Crystal & Symmetry & Method & Result \\
\hline
LuIn2Sn & P4/mmm & r²SCAN & Lu-5d N(E$_F$) per eV per Lu atom 0.51; Lu-4f N(E$_F$) per eV per Lu atom 0.002; In-5s N(E$_F$) per eV per In atom 0.095; In-5p N(E$_F$) per eV per In atom 0.29; Sn-5s N(E$_F$) per eV per Sn atom 0.088; Sn-5p N(E$_F$) per eV per Sn atom 0.27 \\
FeCoIrAl & F$\bar{4}$3m, #216 & r²SCAN & Fe-3d N(E$_F$) per eV per Fe atom 0.048; Co-3d N(E$_F$) per eV per Co atom 0.093; Ir-5d N(E$_F$) per eV per Ir atom 0.18; Al-3p N(E$_F$) per eV per Al atom 0.14 \\
ScRuPtZn & Pmmm & r²SCAN & Sc-3d N(E$_F$) per eV per Sc atom 0.25; Ru-4d N(E$_F$) per eV per Ru atom 0.69; Pt-5d N(E$_F$) per eV per Pt atom 0.15; Zn-3d N(E$_F$) per eV per Zn atom 0.018 \\
In$_3$Ga$_9$Al$_2$ & Immm, #71 & r²SCAN & In-5s N(E$_F$) per eV per In atom 0.12; In-5p N(E$_F$) per eV per In atom 0.22; Ga-4s N(E$_F$) per eV per Ga atom 0.088; Ga-4p N(E$_F$) per eV per Ga atom 0.24; Al-3p N(E$_F$) per eV per Al atom 0.19 \\
CaMn$_2$Ge$_2$ & I4/mmm, #139 & r²SCAN & Ca-3d N(E$_F$) per eV per Ca atom 0.12; Mn-3d N(E$_F$) per eV per Mn atom 0.34; Ge-4s N(E$_F$) per eV per Ge atom 0.016; Ge-4p N(E$_F$) per eV per Ge atom 0.13 \\
Cu4Au2Al & Cmmm & r²SCAN & Cu-3d N(E$_F$) per eV per Cu atom 0.12; Au-5d N(E$_F$) per eV per Au atom 0.12; Al-3p N(E$_F$) per eV per Al atom 0.63 \\
ScTaPt2 & Amm2 & r²SCAN & Sc-3d N(E$_F$) per eV per Sc atom 0.58; Ta-5d N(E$_F$) per eV per Ta atom 0.98; Pt-5d N(E$_F$) per eV per Pt atom 0.19 \\
Sr$_3$SnGe$_3$ & Cmcm, #63 & r²SCAN & Sr-4d N(E$_F$) per eV per Sr atom 0.29; Sn-5s N(E$_F$) per eV per Sn atom 0.14; Sn-5p N(E$_F$) per eV per Sn atom 0.24; Ge-4s N(E$_F$) per eV per Ge atom 0.027; Ge-4p N(E$_F$) per eV per Ge atom 0.37 \\
La$_6$Mg$_5$Zn & Cmmm, #65 & r²SCAN & La-5d N(E$_F$) per eV per La atom 1.58; La-4f N(E$_F$) per eV per La atom 0.12; Zn-3d N(E$_F$) per eV per Zn atom 0.019 \\
PrSiAs$_3$ & Pna2$_1$, #33 & r²SCAN & Pr-5d N(E$_F$) per eV per Pr atom 0.046; Si-3p N(E$_F$) per eV per Si atom 0.005; As-4s N(E$_F$) per eV per As atom 0.005; As-4p N(E$_F$) per eV per As atom 0.095 \\
Fe$_{10}$AlB$_3$ & Fm$\bar{3}$m, #225 & r²SCAN & Fe-3d N(E$_F$) per eV per Fe atom 0.45; Al-3p N(E$_F$) per eV per Al atom 0.34; B-2p N(E$_F$) per eV per B atom 0.22 \\
Ba$_3$Cu$_2$Au$_4$ & C2/m, #12 & r²SCAN & Ba-5d N(E$_F$) per eV per Ba atom 0.44; Cu-3d N(E$_F$) per eV per Cu atom 0.053; Au-5d N(E$_F$) per eV per Au atom 0.038 \\
HfPd5 & Cmmm & r²SCAN & Hf-5d N(E$_F$) per eV per Hf atom 0.29; Pd-4d N(E$_F$) per eV per Pd atom 0.19 \\
Mg$_2$TiFeRh$_4$ & P4/mmm, #123 & r²SCAN & Ti-3d N(E$_F$) per eV per Ti atom 0.33; Fe-3d N(E$_F$) per eV per Fe atom 0.18; Rh-4d N(E$_F$) per eV per Rh atom 0.12 \\
SrAg$_3$Cd$_2$ & P6/mmm, #191 & r²SCAN & Sr-4d N(E$_F$) per eV per Sr atom 0.50; Ag-4d N(E$_F$) per eV per Ag atom 0.035; Cd-4d N(E$_F$) per eV per Cd atom 0.007 \\
La6BiSb3Te2 & C2/m & r²SCAN+rVV10 & La-5d N(E$_F$) per eV per La atom 0.57; La-4f N(E$_F$) per eV per La atom 0.089; Bi-6s N(E$_F$) per eV per Bi atom 0.002; Bi-6p N(E$_F$) per eV per Bi atom 0.094; Sb-5s N(E$_F$) per eV per Sb atom 0.002; Sb-5p N(E$_F$) per eV per Sb atom 0.075 \\
Ba7In2P2 & Cmmm & r²SCAN & Ba-5d N(E$_F$) per eV per Ba atom 0.49; In-5s N(E$_F$) per eV per In atom 0.015; In-5p N(E$_F$) per eV per In atom 0.61; P-3p N(E$_F$) per eV per P atom 0.089 \\
CaLa$_3$Cu$_4$ & P4/mmm, #123 & r²SCAN & Ca-3d N(E$_F$) per eV per Ca atom 0.53; La-5d N(E$_F$) per eV per La atom 1.05; La-4f N(E$_F$) per eV per La atom 0.14; Cu-3d N(E$_F$) per eV per Cu atom 0.11 \\
Ti$_4$NiRu$_3$ & Pmmm, #47 & r²SCAN & Ti-3d N(E$_F$) per eV per Ti atom 0.39; Ni-3d N(E$_F$) per eV per Ni atom 0.28; Ru-4d N(E$_F$) per eV per Ru atom 0.14 \\
SrCa$_5$Mg$_4$ & P4/mmm, #123 & r²SCAN & Sr-4d N(E$_F$) per eV per Sr atom 1.17; Ca-3d N(E$_F$) per eV per Ca atom 0.84 \\
BaHf$_2$F$_{11}$ & Ibam, #72 & r²SCAN & Ba-5d N(E$_F$) per eV per Ba atom 0.024; Hf-5d N(E$_F$) per eV per Hf atom 0.006; F-2p N(E$_F$) per eV per F atom 1.05 \\
Pd4Al3Si & R3 & r²SCAN & Pd-4d N(E$_F$) per eV per Pd atom 0.13; Al-3p N(E$_F$) per eV per Al atom 0.19; Si-3p N(E$_F$) per eV per Si atom 0.19 \\
ScMnPd2 & Fm-3m & r²SCAN & Sc-3d N(E$_F$) per eV per Sc atom 0.67; Mn-3d N(E$_F$) per eV per Mn atom 0.23; Pd-4d N(E$_F$) per eV per Pd atom 0.19 \\
In$_3$Ga$_4$Sn$_4$ & Amm2, #38 & r²SCAN & In-5s N(E$_F$) per eV per In atom 0.13; In-5p N(E$_F$) per eV per In atom 0.28; Ga-4s N(E$_F$) per eV per Ga atom 0.11; Ga-4p N(E$_F$) per eV per Ga atom 0.27; Sn-5s N(E$_F$) per eV per Sn atom 0.080; Sn-5p N(E$_F$) per eV per Sn atom 0.41 \\